Calculated properties

## Al4BaO7 [C2/c], at 600 K
r2SCAN results
median mean free path (MFP) of heat-conducting phonons: 9.8 nm
median group velocity of heat-carrying phonons: 3.0 km/s
median relaxation time of heat-carrying phonons: 4.8 ps

## CaFeAsF [P4/nmm], at 600 K
r2SCAN results
median mean free path (MFP) of heat-conducting phonons: 9.0 nm
median group velocity of heat-carrying phonons: 2.4 km/s
median relaxation time of heat-carrying phonons: 4.3 ps